Calculated properties

Within rigid-ion Morse (force field), the (001) surface of Mg2ZnO3 (Immm) (9.1 Å film) is found to have an E_surf of 1.99 J/m2.
the Ta₂CS(112̄0) surface (R3̄m, No. 166) (14.6 Å thick layer) was studied in PBE (remark: doubtful: it includes the strain energy of another functional's geometry), where its E_surf equals 2.03 J/m2.
Within EAM (force field), the CoCuAl(110) surface (F4̄3m, No. 216) (7.7 Å thick layer) is found to have an E_surf of 0.51 J/m2.
Within MACE-MPA-0 (machine-learned potential), the (11-20) surface of Li2TaSbO6 (R-3) (7.8 Å film) is found to have an E_surf of 1.17 J/m2.
Within PET-OMAD-S (machine-learned potential), the RuNiGe₄(112̄0) surface (R3̄m, No. 166) (4.1 Å thick layer) is found to have an E_surf of 1.07 J/m2.
The (001) surface of ThSb (Fm-3m) (18.9 Å film) was studied in MACE-MPA-0 (machine-learned potential), where its E_surf equals 0.65 J/m2.
the orthorhombic PbF₂(001) surface (11.5 Å thick layer) was studied in PET-MAD-S 1.6 (machine-learned potential), where its E_surf equals 0.29 J/m2.
Within PBEsol, the B1 RbF(001) surface (17.2 Å thick layer) is found to have an E_surf of 0.24 J/m2.
the InAlAsSb(112̄0) surface (R3m, No. 160) (6.5 Å thick layer) was studied in PBEsol, where its E_surf equals 0.51 J/m2.
Within vdW-DF2, the 2H-ZnS(112̄0) surface (7.7 Å thick layer) is found to have an E_surf of 0.49 J/m2.
the NaInTe₂(101) surface (I4/mcm, No. 140) (5.4 Å thick layer) was studied in MACE-MPA-0 (machine-learned potential), where its E_surf equals 0.17 J/m2.
the HgZrS₃(112̄0) surface (R3̄c, No. 167) (9.9 Å thick layer) was studied in PBEsol, where its E_surf equals 0.51 J/m2.